| Formula | Case | Method | Remark | Highest Γ-point phonon frequency [1/cm] |
|---|---|---|---|---|
| H2FeO2 | nanosheet | MACE-MPA-0 (machine-learned potential) | without LO-TO splitting | 3794 |